DFT (PBE) gives Sc4Pt5Ni2Ge2 (Pbam) a maximum spin magnetic moment on a single atom of 0.000 μ_B.

DFT (PBEsol) gives Al3Ta3C4 (P-3m1) (at 5 GPa) a DOS near E$_{F}$ (about ±0.2 eV) of 0.636 states/eV per atom.